DFT results

* RhSn₄ [P3₁21, No. 152], (101̄0) surface, Sn termination above Rh and, on the other side, Sn termination above Sn and RhSn₂: r2SCAN meta-GGA mean specific surface energy 0.76 J/m², average tensile surface stress (τ11 + τ22)/2 0.7 N/m
* SrCu₄S₃ [Cmcm, No. 63], (001) surface, Cu termination above S, from the bulk band edges: r2SCAN meta-GGA conduction band minimum below the vacuum level 4.9 eV
* diamond-cubic germanium [Fd3̄m, No. 227], Al–N defect pair (AlGe–NGe): HSE06 hybrid DFT metastable acceptor ionization energy (0/−1) 0.56 eV, metastable E_CBM - E(0/−1) 0.19 eV, metastable E(−1/−2) - E_VBM 0.51 eV, metastable E_CBM - E(−1/−2) 0.24 eV
* ZrPtSi [Pnma, No. 62], dilute As impurity: r2SCAN meta-GGA (remark: it replaces Si; with a chemical potential of -1.29 eV for the replaced atom) enthalpy of solution from the pure element -0.74 eV
* wurtz-kesterite Ag₂ZnSiS₄, Al-on-Si substitution (AlSi), in the growth that favours it most: r2SCAN with HSE06 band edges (remark: further charges may be stable) defect formation energy at mid-gap 0.03 eV
* L10 TiRh, (001) surface, half a plane of Ti termination above Rh: r2SCAN meta-GGA outward relaxation of surface Ti atoms relative to the slab center -0.39 Å
* rutile (titania), interstitial N atom (Nᵢ): r2SCAN with HSE06 band edges unpaired electron count at charge +3 0.00, unpaired electron count at charge +2 1, unpaired electron count at charge +1 0.00, unpaired electron count at charge -1 0.00, unpaired electron count at charge -3 0.00
* alpha-MnC₂O₄·2H₂O, (100) surface, H termination above O, from the bulk band edges: HSE06 hybrid DFT conduction band minimum below the vacuum level 2.0 eV
* Cu₂CdSnSeS₃ [Cm, No. 8], (201̄) surface, Cu₂SeS termination above CdSnS₂, from the bulk band edges: r2SCAN meta-GGA ionisation energy 5.7 eV
* Bi₂S₆O₂₁ [P1̄, No. 2], self-trapped hole polaron: r2SCAN+rVV10 energy gain upon self-trapping 1.32 eV, Et − Ev 2.86 eV, structural distortion energy ΔE_dist 1.54 eV
* ZnBeGe₂N₄ [I4̄, No. 82], O-on-N substitution (ON): HSE06 hybrid DFT E(+1/−1) - E_VBM 3.25 eV, E_CBM - E(+1/−1) 0.57 eV
* MgHg₂Se₃ [Imm2, No. 44], Mg-on-Hg antisite defect (MgHg), in the growth that favours it most: r2SCAN+rVV10 with HSE06 band edges defect formation energy ΔHD,q (q = +2, EF = EV) 0.99 eV, defect formation energy ΔHD,q (q = 0, EF = EV) -0.01 eV
* Cs₃AsSe₄ [Pnma, No. 62], (001) surface, Cs termination above Se, 2 Se, As and 2 Cs: r2SCAN+rVV10 filled surface-state position with respect to the VB maximum 0.54 eV, azimuthally averaged tensile surface stress 0.3 N/m
* β-gallia, Ca–Ge defect pair (CaGa–GeGa): r2SCAN meta-GGA E(+1/0) - E_VBM -0.09 eV
* zincospiroffite (Zn₂Te₃O₈), (201) surface, Te termination above O, O, 2 O and Zn: r2SCAN meta-GGA outward relaxation of surface Te atoms relative to the slab center -0.04 Å
* half-Heusler ScNiSb, (100) surface, ScSb termination above Ni, from the bulk band edges: HSE06 hybrid DFT ionisation energy 3.7 eV